Simulation summary

Formula, Space group, Functional, Remark, net magnetic moment μ [Bohr magnetons per atom]
magnesium vanadium oxide MgV4O10, No. 2, r2SCAN+U, the magnetic order is undecided, 0.13